Cd<sub>5</sub>S<sub>3</sub>Se<sub>2</sub> (space group I-4m2, no. 119), -1% [001] uniaxial strain; SevenNet-l3i5 (machine-learned potential); frequency of the lowest Γ-point optical mode (negative values denote imaginary frequencies): 35.82 cm⁻¹
Nb2Pd (space group I4/mcm), -1.6% biaxial strain in the (001) plane; DFT-HSE06; frequency of the lowest Γ-point optical mode (negative values denote imaginary frequencies): 70.03 cm⁻¹
Ta5Cr (space group P4/mmm); SevenNet-l3i5 (machine-learned potential); compression modulus: 205 GPa
YScCdAg (space group F-43m, no. 216); DFT-HSE06 (remark: doubtful: it includes the strain energy of another functional's geometry); enthalpy of formation: -0.32 eV atom⁻¹
Ti3VC2N2 (space group Cmmm); DFT-HSE06; calculated energy band gap: 0.00 eV
Nb<sub>2</sub>O<sub>2</sub>IBr<sub>3</sub> (space group P1, no. 1), +2% [010] uniaxial strain; r2SCAN+D3(BJ) (remark: without LO-TO splitting); highest Γ-point phonon frequency: 487 cm⁻¹
Ag<sub>3</sub>PdCu<sub>2</sub>Sn<sub>2</sub> (space group Amm2, no. 38); DFT-r2SCAN; intrinsic resistivity at 300 K: 17.2 μΩ·cm
Pb2GeS2Se (space group I4/mmm); DFT-r2SCAN; electron band mass: 0.20 m0
Ti<sub>2</sub>TaZn (space group P4/mmm, no. 123); DFT-PBEsol; enthalpy of formation: -0.08 eV atom⁻¹
MnIn (space group P6/mmm, no. 191), -1% [11-20] uniaxial strain; DFT-r2SCAN; magnetic moment per atom: 1.83 Bohr magnetons per atom
GaAlAsSb (space group R3m, no. 160), (0001)-plane biaxial strain: -3%, cell clamped out of plane; MGGAC; calculated energy band gap: 0.91 eV
GaAl<sub>2</sub>P<sub>3</sub> (space group Imm2, no. 44), (001) in-plane biaxial strain of +3%; RS-DDH; calculated energy band gap: 1.88 eV
Ba<sub>3</sub>Zr<sub>2</sub>PbO<sub>9</sub> (space group P-3m1, no. 164); LAK; electron band mass: 0.64 m0
TiW<sub>2</sub>NbC<sub>2</sub> (space group Pm, no. 6); TM; density of states within about 0.2 eV of the Fermi energy: 0.365 states/eV per atom
LiGaS<sub>2</sub> (space group I-42d, no. 122); BEEF-vdW (remark: without LO-TO splitting); highest Γ-point phonon frequency: 404 cm⁻¹
Sc<sub>2</sub>GaAl<sub>2</sub>N<sub>5</sub> (space group R3m, no. 160); DFT-r2SCAN; enthalpy of formation: -1.41 eV atom⁻¹